DFT results

formula  case  functional  remark  Hirshfeld magnetic moment of Au [μ_B]  total magnetic moment [μ_B]
one Au atom on free-standing pristine monolayer InSe  at the transition state for passing through  r2SCAN+rVV10  the spin state depends on the k-mesh  0.17  1
Au adatom on free-standing 1H-MoS2 monolayer with a θ = 21.8° 5-7 tilt GB featuring S-S bonds  at the preferred binding site  r2SCAN+rVV10  the spin state depends on the k-mesh  0.00  3
one Au atom on a free-standing graphene monolayer with a divacancy and 4 substitutional O at its rim  at the site where it adsorbs  r2SCAN+rVV10  the spin state depends on the k-mesh  0.00  0
one Au atom on free-standing pristine monolayer 1T-HfS2  where it lands  r2SCAN+rVV10  the spin state depends on the k-mesh  0.01  1